Calculated properties

Formula  Symmetry  Case  measured  Functional  Remark  Result
Hf₃Ru₃BiAs₂  P3  +3% biaxial strain in the (0001) plane  -  PBEsol  -  out-of-plane strain ε⊥ for the (0001) orientation -3.146 %
ordered GeS₁.₇₅Se₀.₂₅  P3m1  -  -  HSE06  doubtful: the step to a band edge, which was taken from another method's bands, may not hold here  theoretical direct band gap 1.212 eV
Mg₇MnAs₄  P4̄2m  at 3 GPa  -  PBE  -  relative volume change -7.241 %
WPtSe₄  P2/m  at 1.5 GPa  -  rVV10  -  d_max from Se to its first coordination shell 2.615 Å; relative volume change -3.161 %
rutile stannic oxide  -  +1.6% biaxial strain in the (001) plane, other dimensions held  unstrained SnO2 (rutile, P42/mnm): electron mass 0.24 m_e  PBE  -  me* 0.15 m_e
InAl3AsBi3  Cm  -2.4% biaxial strain in the (001) plane  -  MACE-MPA-0 (machine-learned potential)  -  volume per atom 31 A^3/atom
ordered Si₀.₁₂₅Ge₀.₈₇₅  P4̄3m  +2% biaxial strain in the (110) plane  -  MACE-MPA-0 (machine-learned potential)  -  strain energy Es 8.576 meV/atom; mean biaxial stress (tension positive) 2.889 GPa
ordered Ge₀.₅Si₂.₅N₄  I4̄  -  -  MACE-MPA-0 (machine-learned potential)  -  volume per atom 10 A^3/atom
Au3Ag3Sn2  P-6m2  -  -  AM05  -  mean density of states in a window of roughly ±0.2 eV centred on EF 0.265 states/eV per atom
calcium sulphate  F4̄3m  -0.5% uniaxial strain along [001]  -  HSE06@PBE  -  theoretical electronic band gap 6.7 eV
rhombohedral bismuth  -  +0.75% biaxial strain in the (0001) plane  unstrained Bi (A7, R-3m): density 9.8 g/cm³ (293 K); unstrained Bi (hexagonal axes, R-3m): a = 4.546, c = 11.862 Å (298 K, asymmetric X-ray film method)  PBEsol  -  cell length a 4.558 Å; c-axis length 11.53 Å; volumetric mass density 10.04 g/cm³; average distance from each atom to its closest neighbor 3.086 Å; distance from bismuth to the closest atom in its first coordination shell 3.086 Å; d_max from Bi to its first coordination shell 3.449 Å
Al₆N₃PAs₂  Cm  -4.5% uniaxial strain along [001], other dimensions held  -  r2SCAN+rVV10  -  theoretical electronic band gap 0.7 eV
Li₂NbBiO₆  R3  -  -  LDA  -  orientationally averaged effective hole mass (harmonic average) 1.982 m_e
Pb2Sn4S3Se3  P2/m  -1.6% biaxial strain in the (001) plane  -  PBEsol  -  cell length a 7.121 Å; b 4.109 Å; c-axis length 10.39 Å; volumetric mass density 6.674 g/cm³; average distance from each atom to its closest neighbor 2.922 Å; distance from tin to the closest atom in its first coordination shell 2.903 Å
Ba2BiNbO6  Fm-3m  -  -  LDA  -  enthalpy of formation -2.8 eV atom⁻¹
ordered GeS₀.₂₅Se₀.₅Te₀.₂₅  Pm  +3.38% shear strain between [100] and [010]  -  HSE06@PBE  -  theoretical electronic band gap 1.0 eV
MoSeTe  R3m  +2.25% shear strain between [1-100] and [11-20]  -  PBE+D3(BJ)  -  frequency of the lowest Γ-point optical mode (negative values denote imaginary frequencies) 138.6 cm-1
silver aluminium telluride  I4̄2d  +0.8% biaxial strain in the (001) plane  unstrained AgAlTe2 (chalcopyrite, I-42d): a = 6.309, c = 11.85 Å (298 K)  PBE  -  cell length a 6.460 Å; c-axis length 12.12 Å; volumetric mass density 5.124 g/cm³; average distance from each atom to its closest neighbor 2.703 Å; distance from tellurium to the closest atom in its first coordination shell 2.664 Å; d_max from Te to its first coordination shell 2.821 Å
ordered Hg₀.₂₅Cd₀.₇₅S  P3m1  -  -  PBE  -  volume per atom 26 A^3/atom
InGa3P4  Cm  +2.4% biaxial strain in the (100) plane  -  PBEsol  -  me* 0.11 m_e
AlB₇N₈  Imm2  -  -  r2SCAN+D3(BJ)  -  volume per atom 10 A^3/atom
AuCuSn₈  C222  -  -  SevenNet-l3i5 (machine-learned potential)  -  bulk modulus B 48 GPa
In2GaAs3  I-4m2  -  -  PET-OMat-S (machine-learned potential)  -  polycrystalline shear modulus in the Voigt-Reuss-Hill approximation 27.54 GPa; E_VRH 70.14 GPa; elastic stiffness constant C11 93.78 GPa; elastic stiffness constant C12 22.24 GPa; elastic stiffness constant C13 39.00 GPa; elastic stiffness constant C33 75.87 GPa
Ni₂AlSe₂  I4/mmm  -  -  LDA  doubtful: it relaxed to a cell whose proportions differ from the given one's by over 8%  volume per atom 16 A^3/atom
FeCo3  Pm-3m  -  -  AM05  doubtful  average vF 3.176 10⁵ m/s
Cs2FBr  R-3m  on the lattice of Cs2FCl  -  r2SCAN+D3(BJ)  -  theoretical direct band gap 5.161 eV
Rb₄PtNiH₄  P4/mmm  -  -  PBE  doubtful: it includes the strain energy of another functional's geometry  enthalpy of formation -0.1 eV atom⁻¹
magnesia  P4₂/mnm  -2% uniaxial strain along [001]  -  PBEsol  -  average Poisson strain 0.850 %
ordered Hf₀.₇₅Zr₀.₂₅O₂  Amm2  -  -  PBE0@PBE  -  theoretical electronic band gap 7.1 eV
PVO₄  I4₁/a  -  -  PET-OMAD-S (machine-learned potential)  -  elastic stiffness constant C44 65.87 GPa; isotropic Poisson ratio (VRH) 0.344; vL (polycrystal) 7.954 km/s; aggregate shear-wave velocity VS 3.881 km/s; elastic Debye temperature θD 631.8 K
PdNiSi  P6̄2m  -  -  PBE  -  mean density of states in a window of roughly ±0.2 eV centred on EF 0.238 states/eV per atom
Cs₂LiSbI₆  Fm3̄m  -  -  r²SCAN  -  theoretical electronic band gap 2.0 eV